Simulation summary

r2SCAN meta-GGA run on Ca2BCN in Cmcm finished: B0 = 88 GPa
r2SCAN meta-GGA run on titanium iridium oxide Ti2IrO6 in #51 finished: B0 = 245 GPa
r2SCAN meta-GGA run on lanthanum gallium vanadium oxide La3Ga3V2O12 in #230 finished: B0 = 160 GPa
r2SCAN meta-GGA run on Sr19O18(O2)2 in #123 finished: B0 = 87 GPa
r2SCAN+rVV10 run on Bi4Sb3Cl21 in #146 finished: B0 = 14 GPa
r2SCAN+rVV10 run on Sc2TeS in R3m finished: B0 = 89 GPa
r2SCAN meta-GGA run on Ac2AgPO2 in #194 finished: B0 = 96 GPa
r2SCAN meta-GGA run on sodium bismuth oxide Na3Bi2O6 in #13 finished: B0 = 64 GPa
r2SCAN meta-GGA run on ordered Zr0.125Ti0.875N in #225 finished: B0 = 290 GPa
r2SCAN meta-GGA run on W-Al compound W3Al in #223 finished: B0 = 268 GPa
r2SCAN meta-GGA run on palladium selenide Pd15Se2 in #115 finished: B0 = 140 GPa
r2SCAN meta-GGA run on scandium zirconium nitride Sc2Zr2N3 in #12 finished: B0 = 178 GPa